{"compound": "polar orthorhombic (space group No. 29) Hf₀.₅Zr₀.₅O₂ with Mg on 3.12% of cation sites, compensating V_O on 1.56% and uncompensated V_O on 1.56% of O sites", "system": "fully relaxed, single Zr₁₆Hf₁₅MgO₆₂ SQS", "method": "r²SCAN+rVV10", "mean Born effective charge of Mg [e]": 2.28, "mean Born effective charge of Hf [e]": 5.25, "mean Born effective charge of Zr [e]": 5.17, "mean Born effective charge of O [e]": -2.64}